Simulation summary

## SrCuGe2 (Cmcm)
r2SCAN meta-GGA results
avg. Im ε_inter for λ from 800 to 2500 nm: 21